First-principles data

Crystal	Space group	Method	Remark	Magnetic moment [μ_B/atom]
Ni<sub>2</sub>Cu<sub>3</sub>Cd<sub>4</sub>Zn<sub>3</sub> intermetallic	No. 38	r2SCAN+rVV10	-	0.0
YIrTe	F-43m	r2SCAN+rVV10	-	0.0
YNiSn intermetallic	No. 62	r2SCAN	-	0.0
magnesium zinc nickel telluride (Mg<sub>5</sub>Zn<sub>2</sub>NiTe<sub>8</sub>)	No. 44	r2SCAN	-	0.0
tantalum iridium carbide (Ta<sub>2</sub>Ir<sub>6</sub>C)	No. 225	r2SCAN	-	0.0
Nb<sub>2</sub>OTe<sub>2</sub>	No. 123	r2SCAN+rVV10	-	0.0
titanium ruthenium germanide (Ti<sub>4</sub>RuGe)	No. 156	r2SCAN	the magnetic order is undecided	0.1
nickel arsenide (Ni<sub>5</sub>As<sub>4</sub>)	No. 11	r2SCAN+rVV10	-	0.0
Ac<sub>2</sub>I<sub>3</sub>N	No. 60	vdW-DF-cx	-	0.0
manganese rhodium antimonide (MnRh<sub>3</sub>Sb<sub>4</sub>)	No. 11	r2SCAN+rVV10	-	0.0
CuVF3	P3	r2SCAN+U	-	0.4
BOs<sub>3</sub>Si<sub>2</sub>Zr<sub>3</sub>	No. 189	r2SCAN	-	0.0
zinc beryllium oxide (Zn<sub>4</sub>BeO<sub>5</sub>)	No. 36	r2SCAN	-	0.0
lithium iron aluminum hydride (LiFeAlH<sub>6</sub>)	No. 159	r2SCAN	-	0.0
ordered ScVSn<sub>0.5</sub>Ge<sub>0.5</sub>	No. 107	r2SCAN	-	0.0
AgGa4P3Se2	R-3m	r2SCAN+rVV10	-	0.0